With rev-vdW-DF2, we obtain for the (11-20) facet of CNNbZr (R3m) (film thickness 6.4 Å) an E_vac − EF of 3.71 eV.